[HISS] baddeleyite-type hafnium oxide, H interstitial defect complexed with Hf-site La, total spin moment of 1 μB in the -1 charge state and 0 μB in the -2 charge state, with a metastable structure in the -1 charge state (remark: one charge is never the lowest (negative U); such values missed their lab check): Eem for electron capture at q = -1 (vertical, if radiative) = 1.27 eV, vertical photoionization energy for electron emission from charge state -2 = 5.27 eV
[HISS] low quartz (silica), vacant O site complexed with Si-site Sn, net spin moment: 0 μB for charge +2, 1 μB for charge +1 (remark: it has rearranged away from the named sites; one charge is never the lowest (negative U); an unsure charge correction; such values missed their lab check): Eem for electron capture at q = +2 (vertical, if radiative) = 2.99 eV, vertical photoionization energy for electron emission from charge state +1 = 8.44 eV, vertical emission energy for recombination of a valence band hole with the defect in charge state +1 = 0.54 eV, optical ionization energy (vertical) for hole detrapping from charge +2 = 5.98 eV
[HISS] wurtzite GaN in P63mc, Sc on Ga's site next to a vacancy of N, net spin 0 μB at charge +1 and 1 μB at charge 0 (remark: such values missed their lab check): Eem for electron capture at q = +1 (vertical, if radiative) = 0.24 eV, vertical photoionization energy for electron emission from charge state 0 = 1.66 eV, vertical emission energy for recombination of a valence band hole with the defect in charge state 0 = 2.40 eV, optical ionization energy (vertical) for hole detrapping from charge +1 = 3.81 eV
[r2SCAN] silicon, Nb interstitial defect, net spin moment: 3 μB for charge +2, 2 μB for charge +1 (remark: such energies were too low in their lab check): Eem for electron capture at q = +2 (vertical, if radiative) = 0.71 eV, optical ionization energy (vertical) for hole detrapping from charge +2 = 0.07 eV
[HSE06] beta-silicon nitride, Si-site Pd, net spin moment: 2 μB for charge -2, 1 μB for charge -3 (remark: such energies were too low in their lab check): Eem for electron capture at q = -2 (vertical, if radiative) = 0.93 eV, vertical photoionization energy for electron emission from charge state -3 = 3.34 eV, vertical emission energy for recombination of a valence band hole with the defect in charge state -3 = 2.43 eV, optical ionization energy (vertical) for hole detrapping from charge -2 = 4.83 eV
[DD-r2SCAN] 4H-silicon carbide in P6₃mc, #186, Si-site Be, h configuration on the Si sublattice, M(q = -1) = 1 μ_B, M(q = -2) = 0 μ_B (remark: such values missed their lab check): Eem for electron capture at q = -1 (vertical, if radiative) = 1.40 eV, vertical photoionization energy for electron emission from charge state -2 = 2.74 eV, vertical emission energy for recombination of a valence band hole with the defect in charge state -2 = 0.76 eV, optical ionization energy (vertical) for hole detrapping from charge -1 = 2.10 eV